Relaxed structures from a DFT study of the reaction Si-H + H2S → Si-SH + H2 of one molecule with one Si-H bond in hydrogenated amorphous silicon carbide (SiC:H) with 42% H (modelled as Si40C44H60)

They can include metastable forms, forms that only their symmetry keeps from distorting, and reference structures, such as a clean host or a free molecule. Many lattices were held, and may come from another functional. Learned potentials proposed many of the starting structures, and made any amorphous part.

A cell of the film after the reaction, with the volatile product taken out (44 C, 60 H, 1 S and 40 Si atoms), relaxed in r2SCAN+rVV10:
145
Lattice="11.5108 0.0147 0.3365 0.017 11.3964 0.351 0.337 0.3487 11.2962" pbc="T T T"
C 2.906 0.792 0.338
H 0.701 6.483 0.324
H 7.455 1.261 0.422
Si 1.144 1.469 0.502
H 10.286 3.81 0.543
C 4.192 3.746 0.625
H 8.96 6.205 0.648
H 6.658 8.064 0.597
H 3.261 4.319 0.7
C 8.052 0.505 0.982
Si 10.379 8.086 1.023
C 11.176 0.332 1.069
H 5.375 10.158 1.154
Si 9.634 1.485 1.309
H 6.991 5.345 1.449
C 9.464 6.578 1.549
H 4.574 3.567 1.635
H 10.211 5.813 1.812
Si 1.716 8.926 1.754
C 1.083 2.53 2.055
H 1.824 3.342 2.087
H 0.1 2.996 2.185
C 5.282 10.516 2.187
Si 6.751 0.174 2.341
H 1.938 5.716 2.261
H 4.738 6.698 2.324
Si 3.606 11.44 2.31
H 6.738 8.474 2.434
H 6.226 1.564 2.539
C 7.198 5.201 2.518
C 11.267 8.912 2.493
H 7.781 4.271 2.586
H 9.67 1.976 2.719
Si 2.348 7.058 2.758
H 8.324 9.008 2.84
Si 11.056 10.69 2.928
H 6.244 5.034 3.01
Si 8.321 6.652 2.982
C 2.793 9.878 2.977
H 3.808 2.265 3.165
C 4.216 7.204 3.151
C 7.515 8.337 3.193
C 3.383 1.27 3.344
Si 4.459 9.122 3.259
H 9.674 10.861 3.426
Si 1.533 1.478 3.605
H 11.381 4.878 3.91
C 0.673 11.178 4.077
H 3.871 0.868 4.241
C 1.268 7.734 4.24
Si 10.912 8.095 4.258
H 4.154 4.803 4.354
H 1.902 5.078 4.352
C 7.32 11.04 4.418
C 9.426 6.654 4.498
Si 1.84 9.702 4.547
H 8.356 11.351 4.561
H 6.696 0.262 4.747
H 0.601 3.401 4.686
Si 4.554 6.196 4.741
Si 6.957 9.232 4.781
H 8.5 3.732 4.926
H 6.53 4.824 4.913
Si 10.459 5.231 5.03
C 5.109 9.263 4.996
H 9.815 0.432 5.141
C 1.243 2.622 5.111
H 9.949 2.752 5.185
H 2.217 3.12 5.236
Si 1.628 6.217 5.253
C 6.33 5.784 5.403
C 9.448 3.681 5.477
H 4.858 8.291 5.45
Si 8.028 6.628 5.837
C 10.627 9.169 5.828
Si 11.044 11.047 5.82
H 4.583 0.329 5.903
C 3.235 6.612 6.118
C 7.601 8.348 6.33
H 6.035 5.471 6.419
C 2.551 9.821 6.446
Si 4.434 10.252 6.421
C 11.518 5.935 6.469
H 8.284 11.497 6.601
Si 0.629 2.147 6.835
H 3.465 5.876 6.906
Si 11.438 7.803 7.048
Si 9.111 9.172 6.96
C 11.58 0.359 7.12
Si 2.364 8.048 7.062
Si 9.213 3.897 7.31
C 8.507 5.652 7.414
C 8.498 10.917 7.503
H 5.49 7.056 7.594
H 1.787 4.593 7.748
Si 0.336 4.932 7.676
H 7.49 5.386 7.756
Si 6.427 8.185 7.796
C 5.507 9.783 7.93
Si 1.576 10.796 7.91
H 3.841 0.427 7.971
H 6.246 0.921 7.958
C 10.854 3.37 8.092
C 10.067 8.12 8.297
S 7.587 3.055 8.427
C 2.896 0.325 8.523
H 4.532 3.047 8.471
Si 6.878 10.984 8.483
Si 10.021 11.412 8.482
Si 2.229 2.083 8.63
H 8.159 1.905 8.819
Si 8.942 6.77 8.839
H 4.873 9.763 8.828
C 2.759 7.788 8.871
H 3.829 7.943 9.048
H 2.575 6.719 9.055
C 3.7 3.113 9.185
H 11.62 5.799 9.203
H 3.434 4.175 9.281
C 7.383 7.667 9.362
Si 10.468 9.459 9.512
C 0.702 10.076 9.472
C 9.988 0.903 9.741
H 6.719 6.924 9.837
Si 10.742 2.635 9.853
C 0.974 2.045 9.984
H 9.432 5.957 9.987
Si 1.744 8.71 10.149
C 7.286 10.672 10.267
H 11.533 7.007 10.542
H 4.85 11.002 10.494
H 5.682 1.933 10.742
Si 7.753 8.914 10.714
Si 3.406 11.201 10.65
H 6.44 11.048 10.841
Si 11.655 11.718 10.834
Si 4.323 2.538 10.899
C 0.555 7.575 10.97
Si 8.845 11.238 11.116
C 9.549 9.42 11.172
H 8.989 3.715 11.308
C 10.016 3.344 11.426
H 5.261 4.724 11.398
C 2.824 9.566 11.362
H 3.755 8.991 11.53

A cell of the film with the gas or its products, at a minimum along the reaction's path (44 C, 62 H, 1 S and 40 Si atoms), relaxed in r2SCAN+rVV10:
147
Lattice="10.943 0.0954 0.0464 0.0958 11.2304 -0.11 0.0471 -0.1086 11.5707" pbc="T T T"
C 7.875 3.946 0.036
Si 8.384 5.749 0.039
H 7.195 7.906 0.023
H 3.057 1.089 0.131
H 0.776 7.391 0.101
H 7.816 10.826 0.12
C 6.894 6.859 0.161
H 5.597 11.006 0.207
H 1.421 3.566 0.251
Si 4.143 4.35 0.399
S 0.93 4.803 0.383
H 10.107 9.649 0.442
C 10.878 10.418 0.57
Si 1.629 9.558 0.712
Si 3.127 6.896 0.839
C 1.458 7.721 0.887
C 4.531 8.096 1.137
H 3.12 3.724 1.272
H 10.299 6.526 1.427
H 5.933 1.329 1.51
C 6.934 1.781 1.48
H 1.581 5.022 1.538
H 10.624 11.011 1.459
C 9.374 5.991 1.617
C 10.067 2.867 1.749
Si 6.96 3.699 1.677
C 5.449 4.863 1.658
Si 5.877 6.783 1.696
H 0.184 2.536 1.838
H 1.009 7.456 1.847
H 2.892 0.012 2.027
H 3.112 5.995 2.032
H 9.506 2.042 2.213
H 8.772 6.662 2.229
C 2.576 10.254 2.156
H 7.445 1.329 2.343
H 4.941 4.577 2.586
Si 3.906 9.027 2.614
Si 9.579 4.457 2.674
H 10.123 8.458 2.706
H 7.652 7.731 3.049
H 1.926 10.39 3.029
C 7.824 4.197 3.311
H 3.17 7.92 3.329
H 4.669 1.104 3.385
C 6.726 7.218 3.363
C 10.397 8.18 3.727
H 9.363 0.147 3.807
H 10.588 4.698 3.751
H 0.534 8.27 3.794
H 10.239 7.11 3.862
C 5.021 9.688 3.905
H 7.837 3.298 3.953
H 4.659 5.597 3.972
H 0.186 10.852 3.966
H 2.148 1.415 4.113
H 5.368 2.765 4.275
Si 7.059 5.645 4.334
H 7.544 0.428 4.396
Si 5.117 0.226 4.493
C 10.135 11.007 4.475
Si 6.22 8.513 4.677
C 5.228 5.377 4.886
H 2.692 3.69 5.016
Si 9.619 9.291 4.989
C 6.805 0.622 5.181
H 9.285 5.791 5.223
H 2.938 6.636 5.345
H 2.485 9.036 5.26
H 6.888 1.679 5.44
Si 5.007 3.626 5.42
Si 3.891 9.508 5.437
C 7.793 9.125 5.497
Si 2.513 1.405 5.561
H 9.811 2.285 5.59
C 8.326 5.946 5.74
H 0.991 5.766 5.797
C 3.843 0.139 5.892
C 3.166 3.187 5.889
Si 10.155 0.913 6.059
H 0.308 4.165 6.053
Si 4.241 6.479 6.056
H 1.331 10.858 6.1
C 5.013 8.16 6.209
C 1.05 0.681 6.51
Si 7.426 10.734 6.496
C 0.833 4.989 6.553
Si 8.435 7.713 6.617
H 0.128 8.004 6.692
C 10.128 8.653 6.694
C 6.281 3.663 6.795
Si 7.96 4.546 7.04
H 6.505 2.658 7.161
Si 2.446 4.332 7.256
H 0.165 5.383 7.327
C 8.956 0.269 7.427
H 10.015 3.069 7.427
H 5.321 1.621 7.493
Si 4.531 0.397 7.577
C 3.831 5.571 7.65
C 5.985 10.385 7.793
Si 5.748 8.485 7.932
C 9.104 3.267 8.002
H 2.811 9.398 8.03
H 1.326 7.046 8.062
Si 9.941 9.977 8.07
Si 5.15 4.312 8.158
C 7.484 7.756 8.245
Si 1.373 0.649 8.341
Si 8.665 1.582 8.838
H 0.527 1.747 8.849
H 9.48 3.876 8.831
Si 7.762 5.96 8.803
C 3.228 0.871 8.911
C 2.174 3.69 9.005
C 0.529 10.41 8.999
C 1.69 7.292 9.064
H 1.238 3.172 9.191
Si 3.423 6.558 9.224
Si 1.891 9.144 9.204
Si 3.755 2.72 9.308
Si 8.21 9.157 9.394
C 6.298 4.933 9.472
C 4.857 7.773 9.473
Si 6.548 10.902 9.478
H 2.13 4.601 9.612
H 10.047 5.349 9.733
C 7.014 1.478 9.759
H 0.999 6.839 9.779
C 9.237 6.038 9.98
H 9.65 7.05 9.958
Si 6.547 3.273 10.374
Si 5.603 6.317 10.479
Si 3.464 0.051 10.606
C 9.467 1.302 10.601
H 10.482 3.683 10.629
H 8.673 8.668 10.716
Si 10.918 0.19 10.772
C 2.739 9.621 10.763
C 5.281 10.571 10.798
C 4.786 2.881 10.905
H 1.164 0.968 10.99
C 3.834 5.79 10.966
Si 4.487 8.883 10.978
Si 7.817 0.928 11.44
H 4.781 1.98 11.522
Si 9.589 2.922 11.517

A cell of the film with the gas or its products, at a minimum along the reaction's path (44 C, 62 H, 1 S and 40 Si atoms), relaxed in r2SCAN+rVV10:
147
Lattice="10.943 0.0954 0.0464 0.0958 11.2304 -0.11 0.0471 -0.1086 11.5707" pbc="T T T"
H 0.749 7.337 -0.051
H 4.672 2.182 0.002
Si 9.559 3.119 0.038
C 7.849 3.989 0.037
Si 8.391 5.771 0.022
H 3.104 1.062 0.142
H 7.193 7.934 0.096
H 7.884 10.909 0.096
C 6.899 6.879 0.185
H 5.609 11.036 0.208
Si 4.032 4.467 0.271
H 10.07 9.747 0.465
C 10.882 10.475 0.581
Si 1.598 9.524 0.68
H 2.673 4.199 0.764
Si 3.083 6.925 0.781
C 1.386 7.68 0.769
H 2.059 2.666 1.02
H 10.603 5.902 1.073
C 4.505 8.101 1.122
H 5.911 1.353 1.48
C 6.902 1.827 1.471
C 9.582 5.897 1.471
H 10.688 11.068 1.486
C 5.314 4.872 1.619
Si 6.877 3.744 1.654
Si 5.828 6.786 1.688
H 0.907 7.383 1.704
C 9.98 2.901 1.838
H 0.095 2.581 1.923
H 3.016 5.993 1.941
H 3.017 11.081 1.888
H 9.442 6.863 1.956
S 2.327 2.137 2.223
C 2.543 10.134 2.163
H 7.407 1.391 2.346
H 9.439 2.072 2.309
H 4.797 4.574 2.541
Si 3.909 8.98 2.635
Si 9.501 4.492 2.711
H 10.181 8.542 2.71
H 2.036 3.291 2.85
H 7.682 7.663 2.984
H 1.894 10.359 3.018
C 7.733 4.263 3.287
C 6.722 7.239 3.333
H 4.681 1.135 3.401
H 3.283 7.824 3.376
C 10.43 8.231 3.729
H 9.391 0.21 3.824
H 10.463 4.743 3.828
H 10.238 7.164 3.845
H 0.57 8.285 3.809
H 7.757 3.358 3.922
C 5.024 9.716 3.892
H 4.623 5.611 3.957
H 0.214 10.914 3.98
H 2.139 1.347 4.227
H 5.324 2.788 4.282
Si 7.009 5.687 4.33
H 7.56 0.467 4.389
Si 5.13 0.251 4.495
C 10.162 11.059 4.488
Si 6.245 8.552 4.65
C 5.189 5.406 4.876
Si 9.644 9.342 4.989
H 2.655 3.687 5.068
C 6.821 0.658 5.175
H 9.248 5.832 5.182
H 2.507 9.068 5.258
H 6.889 1.719 5.424
Si 4.985 3.657 5.427
H 2.921 6.707 5.366
Si 3.915 9.533 5.438
C 7.813 9.171 5.481
Si 2.536 1.403 5.643
H 9.869 2.329 5.614
C 8.302 5.988 5.721
H 1.002 5.794 5.795
C 3.879 0.152 5.919
C 3.154 3.202 5.938
Si 4.235 6.52 6.047
Si 10.185 0.951 6.081
H 0.303 4.204 6.074
H 1.342 10.863 6.145
C 5.042 8.188 6.196
Si 7.449 10.784 6.494
C 1.064 0.685 6.556
C 0.831 5.032 6.564
Si 8.447 7.755 6.603
H 0.141 8.053 6.693
C 10.141 8.7 6.694
C 6.275 3.698 6.788
Si 7.952 4.585 7.02
H 6.503 2.691 7.149
Si 2.436 4.377 7.29
H 0.162 5.447 7.326
C 8.972 0.319 7.441
H 10.017 3.122 7.422
H 5.33 1.663 7.518
Si 4.561 0.425 7.596
C 3.837 5.608 7.636
C 6.026 10.429 7.796
H 1.418 7.163 7.933
Si 5.782 8.539 7.91
C 9.106 3.322 7.996
H 2.812 9.49 8.022
Si 9.95 10.02 8.081
Si 5.146 4.349 8.154
C 7.505 7.796 8.233
Si 1.383 0.677 8.373
Si 8.68 1.649 8.849
H 9.48 3.937 8.822
Si 7.762 5.995 8.78
C 3.241 0.898 8.92
H 0.554 1.794 8.863
C 2.163 3.742 9.047
C 1.717 7.359 8.967
C 0.524 10.454 9.028
H 1.227 3.228 9.237
Si 3.451 6.644 9.168
Si 1.895 9.198 9.192
Si 3.742 2.748 9.306
C 4.89 7.845 9.434
Si 8.228 9.182 9.4
C 6.296 4.975 9.463
Si 6.581 10.93 9.49
H 0.993 6.858 9.614
H 2.144 4.642 9.672
H 10.037 5.363 9.726
C 7.029 1.52 9.771
H 9.653 7.067 9.939
C 9.228 6.06 9.954
Si 6.528 3.317 10.377
Si 5.62 6.387 10.448
Si 3.487 0.057 10.601
C 9.516 1.434 10.616
H 8.688 8.681 10.719
Si 10.933 0.259 10.793
C 2.747 9.635 10.758
C 5.305 10.589 10.798
C 4.748 2.937 10.903
C 3.84 5.907 10.877
H 1.204 1.004 10.994
Si 4.497 8.909 10.97
H 10.647 3.92 11.058
Si 7.844 1.019 11.445

A cell of the film with the gas or its products, at a minimum along the reaction's path (44 C, 62 H, 1 S and 40 Si atoms), relaxed in r2SCAN+rVV10:
147
Lattice="10.943 0.0954 0.0464 0.0958 11.2304 -0.11 0.0471 -0.1086 11.5707" pbc="T T T"
Si 9.539 3.122 0.026
C 7.822 3.992 0.037
Si 8.363 5.775 0.022
H 0.726 7.364 -0.005
H 3.018 1.108 0.113
H 7.159 7.936 0.08
H 7.848 10.916 0.075
C 6.866 6.882 0.184
H 5.563 11.059 0.199
Si 3.989 4.451 0.309
H 1.858 2.859 0.408
H 10.041 9.728 0.4
C 10.83 10.476 0.538
Si 1.561 9.565 0.674
Si 3.058 6.957 0.797
C 1.369 7.72 0.804
H 10.582 5.905 1.061
C 4.478 8.139 1.116
S 2.044 3.959 1.166
H 10.594 11.06 1.438
H 5.914 1.338 1.478
C 6.896 1.829 1.466
C 9.562 5.893 1.461
C 5.289 4.877 1.627
Si 6.859 3.747 1.654
Si 5.798 6.806 1.688
H 0.9 7.421 1.743
C 9.991 2.881 1.831
H 0.109 2.562 1.934
H 2.772 0.011 2.029
H 3.476 2.278 1.989
H 3.034 6.056 1.981
H 9.416 6.852 1.958
H 4.032 1.79 2.1
C 2.49 10.237 2.147
H 7.412 1.394 2.336
H 9.43 2.059 2.291
H 4.795 4.585 2.562
Si 3.862 9.058 2.604
Si 9.502 4.487 2.7
H 10.134 8.542 2.704
H 7.648 7.687 2.978
H 1.829 10.344 3.016
C 7.725 4.267 3.279
C 6.695 7.251 3.329
H 3.164 7.929 3.323
H 4.717 1.141 3.431
C 10.382 8.234 3.724
H 9.326 0.198 3.802
H 10.454 4.745 3.82
H 10.196 7.166 3.841
H 0.522 8.291 3.805
H 7.739 3.367 3.921
C 4.988 9.724 3.888
H 4.602 5.636 3.956
H 0.153 10.916 3.954
H 2.148 1.446 4.097
H 5.311 2.806 4.269
Si 6.994 5.697 4.32
H 7.531 0.486 4.403
Si 5.116 0.248 4.515
C 10.104 11.061 4.466
Si 6.203 8.557 4.648
C 5.172 5.423 4.87
H 2.641 3.724 5.021
Si 9.596 9.345 4.981
C 6.795 0.665 5.194
H 9.228 5.84 5.192
H 2.896 6.707 5.345
H 2.461 9.075 5.252
H 6.848 1.725 5.447
Si 4.956 3.672 5.411
Si 3.867 9.545 5.427
Si 2.495 1.439 5.548
C 7.769 9.176 5.48
H 9.794 2.336 5.587
C 8.275 5.997 5.718
H 0.963 5.813 5.775
C 3.824 0.172 5.894
C 3.121 3.228 5.895
H 0.267 4.222 6.047
Si 4.204 6.53 6.042
Si 10.132 0.962 6.052
H 1.302 10.889 6.078
C 4.997 8.203 6.193
C 1.029 0.712 6.487
C 0.795 5.047 6.541
Si 7.413 10.786 6.499
Si 8.406 7.763 6.6
H 0.099 8.061 6.686
C 10.099 8.707 6.687
C 6.239 3.711 6.781
Si 7.915 4.599 7.017
H 6.465 2.706 7.146
Si 2.4 4.385 7.258
H 0.127 5.456 7.307
C 8.936 0.328 7.433
H 9.976 3.13 7.399
H 5.287 1.672 7.492
Si 4.507 0.441 7.574
C 3.797 5.619 7.633
C 5.971 10.44 7.789
Si 5.733 8.544 7.911
C 9.072 3.335 7.981
H 1.352 7.146 7.964
H 2.787 9.48 8.012
Si 5.109 4.359 8.146
Si 9.913 10.03 8.068
C 7.46 7.807 8.229
Si 1.348 0.695 8.316
Si 8.642 1.665 8.835
H 0.509 1.805 8.808
H 9.457 3.947 8.805
Si 7.72 6.007 8.779
C 3.195 0.914 8.897
C 2.124 3.751 9.015
C 1.671 7.363 8.988
C 0.499 10.471 8.989
H 1.191 3.231 9.208
Si 3.403 6.638 9.18
Si 1.861 9.207 9.179
Si 3.702 2.763 9.288
C 4.844 7.841 9.446
Si 8.183 9.199 9.39
C 6.255 4.983 9.462
Si 6.53 10.951 9.479
H 2.092 4.65 9.642
H 10 5.383 9.718
H 0.954 6.884 9.659
C 6.989 1.538 9.762
H 9.608 7.083 9.941
C 9.187 6.074 9.95
Si 6.491 3.33 10.377
Si 5.578 6.382 10.459
Si 3.432 0.086 10.588
C 9.481 1.443 10.592
H 8.632 8.698 10.712
C 2.705 9.656 10.747
Si 10.895 0.266 10.755
C 5.253 10.618 10.788
C 4.699 2.945 10.902
C 3.792 5.892 10.906
H 1.16 1.011 10.973
H 10.597 3.937 11.03
Si 4.456 8.932 10.962
Si 7.817 1.027 11.428
H 4.693 2.058 11.538

A cell of the film after the reaction, with the volatile product taken out (44 C, 60 H, 1 S and 40 Si atoms), relaxed in r2SCAN+rVV10:
145
Lattice="10.943 0.0954 0.0464 0.0958 11.2304 -0.11 0.0471 -0.1086 11.5707" pbc="T T T"
Si 9.556 3.127 0.02
C 7.84 3.997 0.026
Si 8.371 5.782 0.011
H 0.729 7.358 0
H 7.157 7.943 0.047
H 3.042 1.092 0.127
H 7.846 10.921 0.071
C 6.87 6.89 0.174
H 5.562 11.056 0.191
Si 4.025 4.422 0.349
H 10.038 9.716 0.384
C 10.825 10.466 0.529
H 2.172 2.573 0.741
Si 1.559 9.561 0.667
Si 3.059 6.941 0.809
C 1.373 7.714 0.809
H 10.596 5.879 1.032
C 4.475 8.133 1.115
S 2.282 3.726 1.432
C 9.581 5.896 1.444
H 10.584 11.043 1.432
H 5.908 1.364 1.491
C 6.898 1.842 1.465
C 5.336 4.898 1.63
Si 6.887 3.76 1.652
Si 5.816 6.818 1.684
H 0.897 7.426 1.748
C 10.004 2.894 1.826
H 0.127 2.596 1.912
H 9.465 6.865 1.928
H 2.779 0.015 2.011
H 3.027 6.041 1.993
C 2.489 10.244 2.134
H 7.417 1.406 2.332
H 9.462 2.064 2.294
H 4.846 4.601 2.565
Si 3.854 9.059 2.597
Si 9.518 4.5 2.696
H 10.113 8.56 2.695
H 7.655 7.701 2.987
H 1.83 10.362 3.003
C 7.744 4.28 3.28
C 6.699 7.265 3.329
H 3.151 7.937 3.321
H 4.626 1.157 3.361
C 10.364 8.247 3.713
H 9.316 0.212 3.798
H 10.474 4.765 3.811
H 10.173 7.18 3.829
H 0.504 8.3 3.792
H 7.764 3.38 3.923
C 4.976 9.739 3.876
H 0.144 10.927 3.947
H 4.597 5.645 3.955
H 2.12 1.463 4.096
H 5.303 2.815 4.266
Si 6.994 5.706 4.318
H 7.506 0.482 4.375
Si 5.076 0.279 4.468
C 10.095 11.073 4.461
Si 6.193 8.572 4.641
C 5.169 5.431 4.868
H 2.632 3.74 5.023
Si 9.584 9.357 4.975
C 6.765 0.679 5.158
H 9.225 5.85 5.193
H 2.452 9.089 5.242
H 2.885 6.704 5.347
H 6.841 1.738 5.409
Si 4.948 3.681 5.408
Si 3.858 9.56 5.417
Si 2.476 1.455 5.543
C 7.757 9.19 5.474
H 9.787 2.348 5.58
C 8.27 6.007 5.718
H 0.954 5.822 5.795
C 3.811 0.19 5.876
C 3.111 3.238 5.894
Si 10.122 0.974 6.047
Si 4.195 6.535 6.042
H 0.262 4.226 6.051
H 1.291 10.902 6.077
C 4.983 8.213 6.185
C 1.016 0.725 6.488
Si 7.389 10.8 6.48
C 0.786 5.049 6.554
Si 8.394 7.774 6.595
H 11.03 8.163 6.725
C 10.087 8.716 6.678
C 6.233 3.716 6.777
Si 7.908 4.606 7.014
H 6.463 2.709 7.135
Si 2.394 4.386 7.266
H 0.116 5.449 7.322
C 8.92 0.339 7.42
H 9.969 3.137 7.393
H 5.281 1.679 7.484
Si 4.497 0.451 7.561
C 3.792 5.62 7.636
C 5.955 10.446 7.781
Si 5.717 8.545 7.909
C 9.066 3.342 7.979
H 1.344 7.135 7.971
H 2.78 9.474 8.005
Si 5.105 4.359 8.147
Si 9.902 10.039 8.057
C 7.447 7.814 8.224
Si 1.34 0.701 8.317
Si 8.64 1.669 8.83
H 0.501 1.807 8.815
H 9.454 3.954 8.801
Si 7.711 6.014 8.775
C 3.191 0.919 8.896
C 2.123 3.749 9.025
C 1.662 7.358 8.993
C 0.492 10.471 8.981
H 1.194 3.221 9.215
Si 3.391 6.624 9.191
Si 1.854 9.204 9.172
Si 3.704 2.767 9.299
Si 8.174 9.207 9.379
C 6.254 4.981 9.461
C 4.832 7.826 9.452
Si 6.525 10.955 9.47
H 2.082 4.646 9.653
H 9.998 5.392 9.7
H 0.939 6.889 9.666
C 6.991 1.538 9.757
C 9.187 6.084 9.937
H 9.607 7.093 9.924
Si 6.502 3.329 10.373
Si 5.568 6.367 10.467
Si 3.433 0.079 10.582
C 9.483 1.446 10.59
H 8.628 8.708 10.7
C 2.701 9.655 10.739
Si 10.893 0.263 10.752
C 5.252 10.611 10.781
C 4.72 2.935 10.907
C 3.775 5.858 10.924
H 1.162 1.002 10.973
H 10.626 3.932 11.024
Si 4.451 8.926 10.96
Si 7.816 1.033 11.426
H 4.723 2.038 11.531

A cell of the film with the gas or its products, at a minimum along the reaction's path (44 C, 62 H, 1 S and 40 Si atoms), relaxed in r2SCAN+rVV10:
147
Lattice="10.943 0.0954 0.0464 0.0958 11.2304 -0.11 0.0471 -0.1086 11.5707" pbc="T T T"
C 7.91 3.985 0.014
Si 8.412 5.778 0.01
H 0.771 7.354 -0.018
H 7.144 7.896 0.042
H 3.105 1.088 0.123
C 6.888 6.839 0.179
H 5.644 11.043 0.184
Si 4.043 4.356 0.331
H 10.166 9.685 0.269
C 10.91 10.457 0.491
Si 1.633 9.543 0.655
Si 3.096 6.889 0.799
C 1.424 7.697 0.789
H 8.243 9.364 0.878
H 2.801 3.845 0.986
H 10.607 6.002 1.087
C 4.515 8.079 1.123
C 7.016 1.819 1.428
H 10.611 10.979 1.408
H 6.075 1.264 1.541
C 9.584 5.941 1.472
Si 6.941 3.724 1.629
C 5.357 4.825 1.626
Si 5.841 6.742 1.697
H 0.949 7.42 1.732
H 0.366 2.875 1.756
C 10.21 2.989 1.766
H 2.948 11.2 1.92
H 3.019 5.953 1.957
H 9.389 6.891 1.973
H 6.702 9.712 2.024
S 8.038 9.859 2.111
C 2.547 10.202 2.141
H 7.636 1.444 2.255
H 9.857 2.078 2.268
H 4.879 4.523 2.567
Si 3.89 8.996 2.608
Si 9.569 4.512 2.688
H 10.405 8.441 2.768
H 7.673 7.577 3.014
H 1.875 10.321 3
H 4.712 1.081 3.337
C 7.802 4.218 3.265
H 3.183 7.878 3.33
C 6.714 7.159 3.353
H 9.424 0.154 3.803
H 10.5 4.787 3.821
C 10.55 8.144 3.807
H 7.838 3.303 3.885
H 10.343 7.078 3.912
C 5.034 9.668 3.878
H 4.644 5.56 3.967
H 0.673 8.191 4
H 0.24 10.844 3.964
H 2.195 1.432 4.088
H 5.344 2.738 4.292
Si 7.03 5.622 4.333
H 7.586 0.455 4.368
Si 5.147 0.214 4.46
C 10.187 10.998 4.467
Si 6.25 8.493 4.651
C 5.209 5.351 4.885
H 2.693 3.694 5.05
Si 9.665 9.283 4.977
C 6.835 0.624 5.148
H 9.266 5.804 5.185
H 2.943 6.661 5.343
H 2.511 9.036 5.257
H 6.889 1.682 5.413
Si 5 3.609 5.435
Si 3.919 9.505 5.422
Si 2.542 1.4 5.541
C 7.824 9.127 5.468
H 9.875 2.275 5.553
C 8.317 5.959 5.718
H 1.034 5.79 5.814
C 3.879 0.138 5.862
C 3.164 3.18 5.917
Si 10.205 0.906 6.04
H 0.321 4.199 6.041
Si 4.247 6.479 6.046
H 1.37 10.835 6.074
C 5.041 8.157 6.193
C 1.094 0.658 6.478
Si 7.46 10.747 6.469
C 0.848 5.009 6.56
Si 8.449 7.726 6.599
H 0.138 8.013 6.705
C 10.142 8.666 6.701
C 6.297 3.668 6.79
Si 7.971 4.569 7.014
H 6.533 2.671 7.171
H 10.033 3.102 7.315
Si 2.445 4.334 7.283
H 0.172 5.409 7.324
C 8.992 0.296 7.412
Si 4.565 0.41 7.549
H 5.337 1.641 7.452
C 3.839 5.575 7.639
C 6.02 10.409 7.774
C 9.157 3.318 7.933
Si 5.773 8.508 7.913
H 1.404 7.122 7.961
H 2.846 9.444 8.003
Si 5.16 4.322 8.148
Si 9.97 10.001 8.065
C 7.5 7.778 8.226
Si 1.417 0.661 8.303
H 9.579 3.926 8.741
Si 8.722 1.659 8.793
H 0.575 1.778 8.767
Si 7.762 5.982 8.773
C 3.264 0.879 8.887
C 2.185 3.701 9.044
C 1.717 7.336 8.988
C 0.56 10.447 8.978
H 1.259 3.171 9.243
Si 3.439 6.589 9.189
Si 1.922 9.181 9.173
Si 3.774 2.722 9.3
Si 8.223 9.173 9.369
C 6.306 4.958 9.453
C 4.882 7.79 9.454
Si 6.602 10.932 9.461
C 7.066 1.542 9.698
H 2.148 4.603 9.665
H 10.039 5.374 9.708
H 0.986 6.866 9.651
C 9.233 6.073 9.937
H 9.658 7.08 9.898
Si 6.569 3.308 10.349
Si 5.601 6.322 10.465
Si 3.506 0.062 10.588
C 9.578 1.471 10.559
Si 10.979 0.275 10.732
H 8.656 8.677 10.706
C 2.774 9.635 10.736
C 5.328 10.584 10.782
H 1.249 1.013 10.94
C 4.805 2.893 10.893
C 3.813 5.812 10.914
H 10.684 3.983 10.958
Si 4.512 8.894 10.959
Si 7.897 1.076 11.354
H 7.928 10.851 11.379
H 4.81 2.004 11.527
Si 9.697 3.047 11.552
